Calculated properties

Compound  Symmetry  System  Theory  Remark  Result
strontium gallium aluminum sulfide (SrGaAlS4)  P4/nbm  -  r2SCAN  -  energy above the convex hull 21 meV/atom; cohesive energy (E_coh) 4.38 eV atom⁻¹; ρ_calc 3.11 g/cm3
potassium sodium gold oxide (KNa2AuO2)  Pnnm  -  r2SCAN  -  rms atomic displacement of potassium per Cartesian direction at 0 K 0.063 Å; rms atomic displacement of sodium per Cartesian direction at 0 K 0.068 Å; rms atomic displacement of gold per Cartesian direction at 0 K 0.036 Å; rms atomic displacement of oxygen per Cartesian direction at 0 K 0.064 Å
MoPO4  Cmcm  temp. 300 K  r2SCAN+U  -  phonon thermal conductivity in the a direction inside one 100 nm grain 16 W/m·K; κL along b in a single 100 nm grain 8.4 W/m·K; c-axis lattice thermal conductivity of a single 100 nm grain 12 W/m·K
BaLa2PdO5  P4/mbm  -  r2SCAN  -  frequency-pressure slope of the highest phonon mode 6.1 cm-1/GPa; Grüneisen parameter γi of the highest-wavenumber mode 1.13; lowest Grüneisen parameter among modes from 50 cm-1 upward 0.43; elastic bulk modulus 123 GPa
Mg2CdTeSe2  Cmc21  -  r2SCAN+rVV10 and r2SCAN  signs depend on the cell's orientation  piezoelectric strain coefficient d15 -11.9 pC/N; piezoelectric strain coefficient d24 -12.4 pC/N; piezoelectric strain coefficient d31 -3.4 pC/N; piezoelectric strain coefficient d32 -3.9 pC/N; piezoelectric strain coefficient d33 7.5 pC/N
Y4N2S3  C2/m  -  r2SCAN  -  band center of the strongest IR absorption 584 1/cm; integrated molar absorption coefficient of the strongest IR band 3047 km/mol; total infrared absorption intensity 9012 km/mol; highest polar longitudinal optical phonon frequency 703 1/cm
molybdenum telluride (MoTe2)  P21/m  -  r2SCAN+SOC  The undoped crystal's own electrons and holes change the coefficient by 10 μV/K or more up to 10²⁰ per cm³ at 300 K, up to 10²¹ at 600 K and up to 10²¹ at 900 K, and the second set's often at heavier doping and lower temperature too. Those values, of which some even have their sign reversed, hang on the overlap, and on giving electrons and holes the same relaxation time. r2SCAN can close a real gap. HSE06 gives these bands no gap  intrinsic conductivity normalised by the scattering time τ along the axis of highest σ at room temperature 17 ×10¹⁸ per Ω m s; intrinsic conductivity normalised by the scattering time τ along the axis of highest σ at 600 K 27 ×10¹⁸ per Ω m s; intrinsic conductivity normalised by the scattering time τ along the axis of highest σ at 900 K 37 ×10¹⁸ per Ω m s; undoped σ/τ along the second-best conducting axis at room temperature 13 ×10¹⁸ per Ω m s; undoped σ/τ along the second-best conducting axis at 600 K 22 ×10¹⁸ per Ω m s; undoped σ/τ along the second-best conducting axis at 900 K 30 ×10¹⁸ per Ω m s
iron zirconium sulfide (FeZr2S4)  Cm  temp. 300 K  r2SCAN  -  phonon thermal conductivity in the a direction inside one 100 nm grain 3.7 W/m·K; κL along b in a single 100 nm grain 8.0 W/m·K; c-axis lattice thermal conductivity of a single 100 nm grain 5.7 W/m·K